## In$_{2}$Al$_{3}$Sb$_{5}$ (space group #119), external pressure of 1 GPa
hybrid DFT (HSE06) results
volume per atom: 30.9 Å³/atom

## In$_{4}$PSb$_{3}$ (space group #156)
DFT (r2SCAN) results
remark: without LO-TO splitting
highest phonon wavenumber at q = 0 (without LO–TO splitting): 297 1/cm

## CaCdAl$_{8}$O$_{14}$ (space group #5)
MACE-MPA-0 (machine-learned potential) results
enthalpy of formation: -3.03 eV per atom

## HgZn$_{2}$S$_{2}$Te (space group #156)
PET-OMat-S (machine-learned potential) results
Hill-averaged shear modulus G$_{H}$: 21.25 GPa
Hill-averaged Young's modulus: 55.90 GPa
C$_{11}$: 82.17 GPa
C$_{12}$: 34.42 GPa
C$_{13}$: 31.51 GPa
C$_{33}$: 95.99 GPa

## Al3B2As5 (space group Imm2), -1.5% biaxial strain in the (100) plane
DFT-PBEsol results
volume per atom: 18.4 Å³/atom

## V2CSn (space group R-3m)
DFT-PBEsol results
min. optical phonon freq. at Γ (imag. as negative): 95.04 1/cm
ρ$_{ab}$ (phonon-limited, 300 K): 28.05 uOhm cm
ρ$_{c}$ (phonon-limited, 300 K): 41.47 uOhm cm
electron-phonon coupling constant λ: 0.721
electron mean free path (EMFP) at 300 K: 2.887 nm

## FeIr$_{3}$ (space group #123)
LDA (VWN) results
magnetization M: 0.00 μB per atom

## Ag3NbS2Se2 (space group Cmm2)
hybrid DFT (HSE06) results
theoretical band-gap energy: 2.34 eV